DFT results

With PBEsol, we obtain for indium gallium aluminum arsenide (In2GaAl2As5) (I-4m2) an atomic volume of 24.9 A^3/atom.

With PBEsol, we obtain for magnesium zinc oxide (MgZnO2) (R3m) ((10-10)-plane biaxial strain: +2.4%) an atomic volume of 12.1 A^3/atom.